hybrid DFT (HSE06) predicts that orthorhombic ordered BeSe₀.₅S₀.₅ in Cmmm has an avg. distance from Se to its 4 NNs of 2.224 Å. hybrid DFT (HSE06) predicts that monoclinic ordered Cd₀.₇₅Hg₀.₂₅Se₀.₅S₀.₂₅Te₀.₂₅ in Cm has an avg. distance from Se to its 4 NNs of 2.677 Å and an avg. distance from S to its 4 NNs of 2.592 Å. DFT (r2SCAN) predicts that monoclinic ordered TaPTe₀.₇₅Se₀.₂₅ in C2 has an avg. distance from Se to its 4 NNs of 2.830 Å and an avg. distance from Te to its 4 NNs of 2.897 Å. DFT (r2SCAN) predicts that orthorhombic Cd₃S₂Se in Cmc2₁ has an avg. distance from Se to its 4 NNs of 2.654 Å.